Computed values

Compound; Space group; Case; Functional; Remark; me* [mₑ]; experiment
TiSi3O8; C2/m; on the lattice of GeSi3O8; revTPSS; -; 2.23; -
AlGaIn2P4; P-4m2; -; DFT (LDA); -; 0.11; -
Zr2HfBa3O9; Cmmm; -; DFT-PBEsol; -; 0.47; -
Al4AsSb3; Amm2; -; DFT-PBE; -; 0.11; -
ZrTiBa2O6; P4/mmm; -; AM05; -; 0.60; -
Zn3Mg4O7; R-3m; -; DFT (r2SCAN); -; 0.39; -
SnGeSi2O8; Pm; at 2.5 GPa; revPBE+D3(BJ); -; 0.32; -
CdZn3Te4; P3m1; -1.2% biaxial strain in the (0001) plane; DFT (LDA); -; 0.07; -
orthorhombic MgGeN2; -; -2.25% biaxial strain in the (001) plane, other dimensions held; TPSS; -; 0.24; -
β-Si3N4; P63/m; +1% biaxial strain in the (10-10) plane; GFN1-xTB (tight binding); -; 1.30; Si3N4 (amorphous): electron mass = 0.5 m_e (film, approximate value)
Ge4SSe3; Pm; -1.6% biaxial strain in the (001) plane; DFT (LDA); doubtful: the k-points may have missed a band edge, or a crossing of bands; 0.21; -
BiLiO3; R-3; -; DFT-PBEsol; -; 0.36; -
AlInPAs; R3m; -1.5% biaxial strain in the (0001) plane, other dimensions held; DFT (LDA); -; 0.31; -
GeSi5; Imm2; +1.2% shear strain between [100] and [001]; GLLB-SC; doubtful; 0.28; -
SnSi4C5; Cm; -; GFN1-xTB (tight binding); doubtful; 0.42; -
Ta3NaO8; Pmmn; -; SCAN; -; 1.07; -
Zn2Cd4Se3Te3; Cm; -; PBE+D3; -; 0.06; -
AlGaCu2O4; Pc; -; DFT-PBEsol; -; 0.71; -
vacancy-ordered double perovskite TiK2Cl6; Fm-3m; -; WC; doubtful; 2.10; -
CdPb3Te4; R-3m; -; WC; -; 0.13; -
Mg6ZnS7; R-3m; +1% uniaxial strain along [0001]; r2SCAN+D3(BJ); -; 0.43; -
ZrPtS4; P2/m; -4.5% uniaxial strain along [010]; DFT-PBEsol; doubtful; 0.33; -
Ta2CuLiO6; R3; -; WC; -; 0.83; -
IF3; Cmc21; -; rev-vdW-DF2; -; 2.89; -
Pb2HfTiO6; Fm-3m; +2.4% uniaxial strain along [110], other dimensions held; DFT-PBEsol; doubtful; 0.26; -
Ga6AlN7; C2/m; -; DFT-PBE; doubtful; 0.24; -
ZrMg4SiO8; C2/m; -; DFT-PBE; -; 0.47; -
WTiO5; Pmc21; +2.25% shear strain between [001] and [010]; DFT-PBEsol; doubtful: the cell may not be fully relaxed; 0.99; -
AlScN2; R-3m; +1% uniaxial strain along [11-20]; AM05; doubtful; 0.35; -
LiZnP; F-43m; +1.5% uniaxial strain along [110]; DFT-PBEsol; -; 0.32; -
Al3GaAs4; P-43m; +4.5% biaxial strain in the (111) plane, other dimensions held; DFT (r2SCAN); doubtful; 0.08; -
CdInAlS4; -; sheet; DFT-PBE; -; 0.21; -